DFT results

DFT (r2SCAN) predicts that Mn7Pd9 (I4/mmm, no. 139) (remark: not the ground state) has a cell volume per atom of 15 Å^3/atom.
DFT (PBEsol) gives Hg5SnSe4Te2 (Pmm2, no. 25) a cell volume per atom of 25 Å^3/atom.
DFT (PBEsol) predicts that PbHg2Zn2Se5 (R3m, no. 160) has a cell volume per atom of 28 Å^3/atom.
optB88-vdW+U gives C8H12Cl4N4O2V2 (P-1) (at 0.5 GPa) a maximum spin magnetic moment on a single atom of 1.017 μB.
DFT (PBEsol) gives UFe2Si2 (I4/mmm, no. 139) (remark: without LO-TO splitting) a highest phonon wavenumber at q = 0 (without LO–TO splitting) of 467 cm⁻¹.
hybrid DFT (HSE06) gives ordered MgAs0.5P3.5 (P1, no. 1) (-3% uniaxial strain along [001], other dimensions held) a computed minimum direct energy gap of 1.089 eV, a strain-induced change in total energy of 8.287 meV atom⁻¹ and a σ_uniaxial (tensile > 0) of -4.468 GPa.
PET-OMat-S (machine-learned potential) predicts that ZrRhPdCo (Pmmm, no. 47) has a lowest zone-center optical phonon frequency (negative if imaginary) of 129.2 cm⁻¹.
DFT (PBEsol) gives ordered Cd0.5Mg0.375Zn0.125S0.25Te0.75 (Cm, no. 8) (+1.5% shear strain between [010] and [100]) a computed energy band gap of 0.9 eV.